Simulation summary

rMS-RPBEl run on MgRh4Zn2In [P4/mmm] finished: DOS within ~0.4 eV of E_F = 0.498 states/eV per atom
DFT (PBEsol) run on Ba5Ge2Sn [Fmmm], rubidium at the barium position (14-fold site), 1 in 20 finished: DOS within ~0.4 eV of E_F = 0.657 states/eV per atom
r2SCAN meta-GGA run on AlO4Ru [P21/c], nitrogen at the oxygen position (next to 2 Al and 1 Ru), 1 in 24 (remark: doubtful: the cells may be in different spin or electronic states, so their differences needn't come from the stated change) finished: DOS within ~0.4 eV of E_F = 0.171 states/eV per atom, spin polarization near E_F = 4.43 %, cell spin magnetic moment = 6.966 μB, highest spin moment of any atom = 1.660 μB
optB88-vdW run on In3Pt2 [P-3m1], gallium at the platinum position, 1 in 12 finished: DOS within ~0.4 eV of E_F = 0.277 states/eV per atom
HSE06 hybrid DFT run on Ir3Ni4PtSi8 [Pm], neutral silicon vacancy defect (site 6 of 8), 32-atom cell finished: DOS within ~0.4 eV of E_F = 0.221 states/eV per atom
HSE06 hybrid DFT run on Nb8AsP7 [Amm2], Se substituting for P (site 4 of 5), 1 in 14 finished: DOS within ~0.4 eV of E_F = 0.231 states/eV per atom
r2SCAN meta-GGA run on CaGaPt2Si [Cmme], zinc at the platinum position (5-fold site), 1 in 12 (remark: doubtful: the cells may differ in a second way, such as a distortion that only some of them made, so their differences needn't come from the stated change) finished: DOS within ~0.4 eV of E_F = 0.398 states/eV per atom
HISS run on Al2Au4MgSc [R-3m], neutral aluminum-on-gold antisite defect (next to 4 Al, 6 Au, 3 Mg and 1 Sc), 32-atom cell finished: DOS within ~0.4 eV of E_F = 0.285 states/eV per atom